DFT results

rev-vdW-DF2 gives InCrBr3 (P21/c) (-1% biaxial strain in the (001) plane) a distance from Cr to its farthest first-shell neighbor of 2.565 Å and a perpendicular strain ε⊥ along the (001) normal of 1.180 %.

DFT (PBEsol) predicts that Ru3Cr3P2 (Pm, no. 6) (+2% biaxial strain in the (010) plane) has a distance from Cr to its farthest first-shell neighbor of 2.936 Å and a perpendicular strain ε⊥ along the (010) normal of -2.050 %.

DFT (PBEsol) gives CrB (Cmcm) (+1.6% biaxial strain in the (001) plane) a distance from Cr to its farthest first-shell neighbor of 2.288 Å and a perpendicular strain ε⊥ along the (001) normal of -0.884 %.

DFT (PBE) predicts that TaTi2CrC4 (Cmmm, no. 65) (+2% uniaxial strain along [001]) has a distance from Cr to its farthest first-shell neighbor of 2.144 Å and an average strain perpendicular to the loading direction of -0.403 %.

DFT (PBEsol) gives Co2Pd3CrO6 (C2/m, no. 12) (+0.75% biaxial strain in the (001) plane) a distance from Cr to its farthest first-shell neighbor of 1.942 Å and a perpendicular strain ε⊥ along the (001) normal of -0.438 %.

DFT (PBEsol) predicts that NaCrO2 (C2/m) (-4.5% biaxial strain in the (001) plane) has a distance from Cr to its farthest first-shell neighbor of 1.977 Å and a perpendicular strain ε⊥ along the (001) normal of 2.891 %.

DFT (PBEsol) predicts that TiCrCN (Cm, no. 8) (+3% biaxial strain in the (001) plane) has a distance from Cr to its farthest first-shell neighbor of 2.129 Å and a perpendicular strain ε⊥ along the (001) normal of -1.689 %.

r2SCAN meta-GGA predicts that Cr3LiO8 (Pnnm, no. 58) (remark: not the ground state) has a distance from Cr to its farthest first-shell neighbor of 1.968 Å.

DFT (PBEsol) gives HfZrCrN3 (Imm2) (at 6 GPa) (remark: doubtful) a distance from Cr to its farthest first-shell neighbor of 1.761 Å and a change in cell volume of -2.113 %.